When a (110)-oriented film of Ti4CuZn (thickness of about 10 Å, with substitution of the outermost Cu by Ni) is calculated with DFT (PBEsol), the mean nearest-neighbour distance is 2.622 angstrom, the out-of-plane distance between the outermost atoms is 8.143 angstrom and the first-neighbor distance from a substitutional site to the film's host atoms is 2.451 angstrom. We ran DFT (PBEsol) on In_Ge (next to 1 Ge and 4 Rh) in Y2IrRh3Ge4 in C222 (1-in-12 replacement) and found that its D(E) averaged from about 0.4 eV below to about 0.4 eV above E_F is 0.445 states/eV per atom. We ran DFT (PBEsol) on neutral Rh_Au (site 1 of 2) in Ba8RhAu4 in R-3m (periodic cell with 26 atoms) and found that its D(E) averaged from about 0.4 eV below to about 0.4 eV above E_F is 0.736 states/eV per atom. When PtIBrCl in C2 is calculated with r2SCAN meta-GGA, the electron effective mass m* is 0.77 m0. We ran PET-MAD-S 1.6 (machine-learned potential) on Sr2Ca3IrPd in P-1 and found that its polycrystalline transverse sound velocity is 1.730 km s⁻¹ and its θ_D^el is 183.4 K. We ran DFT (PBEsol) on As_Ge (site 3 of 3) in Rh4Ge3Si in Pm (1-in-12 replacement) and found that its substitution energy E_sub is 0.0 eV. When neutral V_Ir in Sc3Ir2Cu in Cmmm (periodic cell with 24 atoms) is calculated with r2SCAN meta-GGA, the mean radial displacement of the defect's first coordination shell (positive outward) is -0.027 angstrom and the max. displacement of host atoms is 0.096 angstrom. When Ti_V in Ca3VN3 in Cmcm (1-in-4 replacement) is calculated with TM, the total magnetization of the cell is 1 Bohr magnetons and the maximum site-projected spin moment is 0.408 Bohr magnetons. We ran DFT (PBEsol) on Hf_Rh in A15 Cr3Rh (25% Hf substitution) and found that its D(E) averaged from about 0.4 eV below to about 0.4 eV above E_F is 1.216 states/eV per atom. We ran HSE06 hybrid DFT on Ag2Cr2SiS6(010) in C2/m (15.4 Å thick film) (remark: not the ground state) and found that its ionization potential is 5.9 eV. When a sheet of Pt3TeS4Se is calculated with optB86b-vdW (remark: doubtful), the ionization potential is 5.6 eV. We ran DFT (PBEsol) on TiTa2Ru4Al(11-20) in R-3m (10.9 Å thick film) and found that its D(E) averaged from about 0.2 eV below to about 0.2 eV above E_F is 0.522 states/eV per atom. We ran HSE06 hybrid DFT on P substituting for Se (site 3 of 3) in a sheet of Pt3TeS2Se3 (1 in 9) (remark: doubtful) and found that its vacuum work function is 5.2 eV. We ran HSE12 on Ge_Al in Ag7Al in Fm-3m (1-in-4 replacement) and found that its D(E) averaged from about 0.4 eV below to about 0.4 eV above E_F is 0.188 states/eV per atom. When In_Ru in RuCoNi2Al4 in P4/mmm (1-in-4 replacement) is calculated with DFT (PBEsol), the a-axis lattice constant is 5.846 angstrom, the unit-cell edge length c is 2.884 angstrom, the average distance from the dopant site to its 14 nearest neighbors is 2.773 angstrom and the volume change per atom is 2.552 %. We ran DFT (PBEsol) on Ni8Cu(110) in I4/mmm (5.2 Å thick film) and found that its vacuum work function is 5.0 eV.